PBE0-D3(BJ) on r2SCAN+rVV10 geometries run on non-crystalline SiOCN with 11 atom % H (represented by Si40O40N18C10H14), reaction Si-N + H2 → Si-H + H-N of one molecule with one Si-N bond, one representative 1.77 Å bond forming Si–N–Si angles of 107° and 122°, with 1 O, 2 N and 1 C ligands on the attacked Si and 3 Si on the leaving N (remark: not checked against measurements; the glass is a bond-switching model) finished: energy of the molecule beside the bond before it reacts (relative to the free gas and the empty glass) = 1.22 eV
rev-vdW-DF2 on r2SCAN+rVV10 geometries run on Si-rich hydrogenated amorphous silicon nitride (a-SiN:H, 13 at.% H, Si52N56H16 supercell), reaction Si-H + H2O → Si-OH + H2 of one molecule with one Si-H bond, single representative site, d(Si–H) = 1.48 Å, attacked Si coordination: 1 H + 3 N, leaving H coordination: 1 Si (remark: not checked against measurements; the glass is a bond-switching model) finished: energy of the molecule beside the bond before it reacts (relative to the free gas and the empty glass) = -0.51 eV
PBE0-D3(BJ) on r2SCAN+rVV10 geometries run on OSG (SiCOH) with one methyl group per three Si atoms (modeled as Si30C10O55H30), reaction Si-O + H2O → Si-OH + H-O of one molecule with one Si-O bond, a single typical 1.6 Å bond between the attacked Si (bound to 4 O) and the leaving O (bound to 2 Si, bond angle 164°) (remark: not checked against measurements; the glass is a bond-switching model) finished: energy of the molecule beside the bond before it reacts (relative to the free gas and the empty glass) = -0.30 eV
r2SCAN+rVV10 run on AlN (amorphous), reaction Al-N + NH3 → Al-NH2 + H-N of one molecule with one Al-N bond, at one 2.06 Å bond chosen for a low-lying TS, where the attacked Al has 5 N neighbors and the leaving N has 4 Al, at 99°, 116° and 137° to the bond (remark: not checked against measurements; a learned potential made the glass; other bonds change too; the search is unsure in glasses with a metal) finished: energy of the molecule beside the bond before it reacts (relative to the free gas and the empty glass) = 0.58 eV